According to PBEsol+D3(BJ), Bi2Na2Se3S (space group Imm2) (remark: doubtful: it includes the strain energy of another functional's geometry) has a ΔE_f of -0.75 eV atom⁻¹.